InGaZnO4 (P2/m), Zr on Ga's site, Ga and Zn ordered in rows, charge +1, atom: Ga with 5 O at 1.87 to 2.43 Å, 3.2 Å from the defect / HSE06 ΔSCF on r²SCAN geometries (remark: such values missed their lab check, which had only other elements) / ΔBE(Ga 2p) vs. defect-free bulk 0.54 eV
amorphous Ga-Zn oxide (Ga:Zn = 5:1), Ga atom (neighbours O at 1.84, 1.86, 1.99, 2.01 and 2.11 Å; nearest metal Ga at 2.83 Å; 3.4 Å from the defect) at interstitial H (charge +1; as a hydroxyl; nearest metals Ga at 2.4 Å, Ga at 2.6 Å, Ga at 2.6 Å, Ga at 2.8 Å and Ga at 3.4 Å) / r²SCAN ΔSCF (remark: not checked against measurements; a learned potential made the glass; includes a lasting rearrangement of the glass; without the cell's charged background, about 0.2 eV higher per unit of positive charge) / Ga 2p XPS binding energy shift vs. the mean over Ga atoms in the defect-free film -0.02 eV
SiO2 on the polar planes of GaN, Ga atom (bonded to 4 N at 1.90 to 1.93 Å; 1.9 Å from the defect's centre; 1.5 Å into the GaN from the interface at the N face (000-1) of GaN) at an N dangling bond (backed by three Ga) (charge 0; spin moment 1 μB; 1.0 Å into the GaN from the interface at the N face (000-1) of GaN) in a stack / r²SCAN ΔSCF on HSE06 geometries (remark: atoms' shifts narrowly missed their lab check; one small model of the interface; the mean of any spin-split line) / Ga 2p BE shift (reference: mean line position inside defect-free GaN) -0.10 eV
beta-gallium(III) oxide, S atom occupying an O lattice site paired with interstitial Ga (S_O–Ga_i), charge +1, on the Ga site with 6 O at 1.94 to 2.08 Å and the O site with 3 Ga at 1.84 to 1.94 Å, atom: Ga with 3 O at 1.95 to 2.01 Å, 1 Ga at 2.23 Å and 1 S at 2.31 Å, part of the defect / r²SCAN ΔSCF (remark: such values missed their lab check, which had only other elements) / Ga 2p BE shift referenced to the mean over Ga sites in the pristine host -0.58 eV / initial-state Ga 2p binding-energy shift with respect to the Ga site average in the pristine crystal 0.22 eV / screening contribution to the Ga 2p binding-energy shift vs. the gallium site average in the pristine crystal -0.80 eV
amorphous In-Ga oxide (In:Ga = 1:1), Ga atom (neighbours O at 1.85, 1.90, 1.95 and 2.02 Å; H at 1.68 Å; nearest metal In at 3.11 Å; 1.68 Å from the defect) at an O vacancy holding one H (charge +1; as H on metal; the missing O was bonded to 1 In and 3 Ga; nearest metals Ga at 1.8 Å, In at 2.0 Å, Ga at 2.5 Å, Ga at 2.7 Å and Ga at 3.0 Å) / r²SCAN ΔSCF (remark: not checked against measurements; a learned potential made the glass; without the cell's charged background, about 0.2 eV higher per unit of positive charge) / Ga 2p XPS binding energy shift vs. the mean over Ga atoms in the defect-free film 0.16 eV
amorphous InGaZnO_x (In/Ga/Zn molar ratio 4/1/1), Ga atom (neighbours O at 1.88, 1.91, 1.92 and 1.99 Å; H at 1.72 Å; nearest metal In at 3.05 Å; 1.72 Å from the defect) at an O vacancy holding two H (charge 0; as two H on metals; the missing O was bonded to 2 In, 1 Ga and 1 Zn; nearest metals Ga at 2.0 Å, In at 2.4 Å, Zn at 2.4 Å, In at 2.5 Å and In at 3.2 Å) / HSE06 ΔSCF on r²SCAN geometries (remark: not checked against measurements; a learned potential made the glass) / Ga 2p XPS binding energy shift vs. the mean over Ga atoms in the defect-free film -0.14 eV
non-crystalline Al2O3 layer over a non-crystalline In3GaZn2O8 underlayer, Ga atom (bonded to 4 O at 1.81 to 1.90 Å; 2.5 Å from the defect's centre; 3.3 Å into the amorphous In3GaZn2O8 from the interface) at an O vacancy (charge +2; 2.8 Å into the amorphous In3GaZn2O8 from the interface) in a stack / r²SCAN ΔSCF on HSE06 geometries (remark: atoms' shifts narrowly missed their lab check; one small model of the interface; includes a wider rearrangement of the stack; atoms move off their sites) / core-level shift (CLS) of Ga 2p from its mean binding energy inside the pristine (defect-free) amorphous In3GaZn2O8 0.28 eV
amorphous InGaZnO_x (In/Ga/Zn molar ratio 2/3/1), Ga atom (neighbours O at 1.87, 1.89, 1.91, 1.93 and 2.00 Å; nearest metal Ga at 2.84 Å; 2.24 Å from the defect) at an O vacancy (charge +2; the missing O was bonded to 1 In and 2 Ga; nearest metals In at 2.2 Å, Ga at 2.2 Å, Ga at 2.3 Å, In at 3.4 Å and Zn at 3.4 Å) / HSE06 ΔSCF on r²SCAN geometries (remark: not checked against measurements; a learned potential made the glass; without the cell's charged background, about 0.2 eV higher per unit of positive charge) / Ga 2p XPS binding energy shift vs. the mean over Ga atoms in the defect-free film 0.49 eV
amorphous InGaZnO_x (In/Ga/Zn molar ratio 1/4/1), Ga atom (with a share of the trapped electrons; neighbours O at 1.84, 1.85 and 1.97 Å; nearest metal Ga at 2.46 Å; 1.34 Å from the defect) at an O vacancy (charge 0; the missing O was bonded to 1 In and 2 Ga; nearest metals Ga at 1.3 Å, Ga at 1.6 Å, In at 2.2 Å, In at 3.4 Å and Ga at 3.4 Å) / LAK ΔSCF on r²SCAN geometries (remark: not checked against measurements; a learned potential made the glass) / Ga 2p XPS binding energy shift vs. the mean over Ga atoms in the defect-free film -0.47 eV
amorphous Ga-Zn oxide (Ga:Zn = 1:2), Ga atom (with a share of the trapped electrons; neighbours O at 1.81, 1.93 and 1.93 Å; nearest metal Ga at 2.52 Å; 1.5 Å from the defect) at an O vacancy (charge 0; the missing O was bonded to 2 Ga and 1 Zn; nearest metals Ga at 1.5 Å, Ga at 1.6 Å, Zn at 2.0 Å, Zn at 2.7 Å and Zn at 3.6 Å) / r²SCAN ΔSCF (remark: not checked against measurements; a learned potential made the glass) / Ga 2p XPS binding energy shift vs. the mean over Ga atoms in the defect-free film -0.13 eV
amorphous InGaZnO_x (In/Ga/Zn molar ratio 2/1/3), Ga atom (neighbours O at 1.81, 1.84 and 1.87 Å; H at 1.58 Å; nearest metal Zn at 2.93 Å; 1.58 Å from the defect) at interstitial H (charge -1; as H on metal; nearest metals Ga at 1.6 Å, Ga at 2.0 Å, Zn at 2.6 Å, Zn at 3.1 Å and In at 3.3 Å) / LAK ΔSCF on r²SCAN geometries (remark: not checked against measurements; a learned potential made the glass; usually not the lowest form at this charge; without the cell's charged background, about 0.2 eV higher per unit of positive charge) / Ga 2p XPS binding energy shift vs. the mean over Ga atoms in the defect-free film -0.29 eV
amorphous InGaZnO_x (In/Ga/Zn molar ratio 2/1/1), Ga atom (with a share of the trapped electrons; neighbours O at 1.84, 1.89 and 1.95 Å; nearest metal Zn at 2.37 Å; 2.61 Å from the defect) at an O vacancy holding one H (charge -1; as H on metal; the missing O was bonded to 3 In and 1 Ga; nearest metals In at 1.8 Å, In at 2.4 Å, Ga at 2.6 Å, In at 3.5 Å and In at 3.6 Å) / LAK ΔSCF on r²SCAN geometries (remark: not checked against measurements; a learned potential made the glass; it may ionize in a larger cell; metals trap two of the electrons, and in HSE06 such forms are almost never as stable as charge +1; includes a lasting rearrangement of the glass; without the cell's charged background, about 0.2 eV higher per unit of positive charge) / Ga 2p XPS binding energy shift vs. the mean over Ga atoms in the defect-free film -1.13 eV